Computed values

Q: What does DFT-LDA give for tetragonal AgNi3Co2 (space group P4/mmm, no. 123) (+0.75% biaxial strain in the (001) plane)?
A: The density of states within about 0.2 eV of the Fermi level is 1.097 states/eV per atom, the spin polarisation near the Fermi level is -73.02 % and the largest spin moment on one atom is 1.801 μB.

Q: What does DFT (r2SCAN) give for monoclinic ZrGe (zirconium monogermanide) (space group P2_1/m, no. 11)?
A: The density of states within about 0.4 eV of the Fermi level is 0.365 states/eV per atom.

Q: What does r2SCAN+SOC give for CaFe2Al3 (space group P4/mmm)?
A: The net magnetic moment is 0.75 μB per atom.

Task: estimate the MACE-MPA-0 (machine-learned potential) result for rhombohedral Pb3MgSe3Te (space group R3m, no. 160).
Answer: formation energy -0.58 eV per atom